At the r²SCAN level, Hf3Mn2Ag (P4/mmm) shows a nearest neighbours (Hf–Mn) of 2.66 Å and a nearest neighbours (Hf–Ag) of 3.02 Å.
According to r²SCAN, Co2GaNNi (P4/mmm, tetragonal) has an elastic constant (C11) of 390 GPa, an elastic constant (C12) of 156 GPa, an elastic constant (C13) of 130 GPa, an elastic constant (C33) of 357 GPa, an elastic constant (C44) of 32.5 GPa and an elastic constant (C66) of 96.4 GPa.
At the r²SCAN level, Ni2SbY (P63/mmc, hexagonal) shows an electrons per atom (filled shells, Sb 5p) of 3.7 and a band centre from the Fermi level (filled shells, Sb 5p) of -4.06 eV.
According to r²SCAN, Co2Hf5PdZr2 (P4/mbm, tetragonal) has a states at Fermi level with spin-orbit coupling of 0.97 per eV per atom.
According to r²SCAN+U, AsCrO5Zn (Pnma, orthorhombic) has an elastic constant (C44) of 67.8 GPa, an elastic constant (C55) of 54.7 GPa and an elastic constant (C66) of 46.5 GPa.
According to r²SCAN, N6Ta3Zr (P21/m, monoclinic) has an interband ε2 (0.5 eV) of 19, an interband ε2 (0.75 eV) of 12, an interband ε2 (1 eV) of 8.2, an interband ε2 (1.25 eV) of 7.5, an interband ε2 (1.5 eV) of 5.9 and an interband ε2 (2 eV) of 3.9.
According to r²SCAN, InLa5Mg4 (P4/mmm, tetragonal) has an electrons per atom (filled shells, In 5p) of 2.0 and a band centre from the Fermi level (filled shells, In 5p) of -1.42 eV.
According to r²SCAN+rVV10, Br4InSc (C2/m, monoclinic) has a mean electron effective mass of 1.30 electron masses.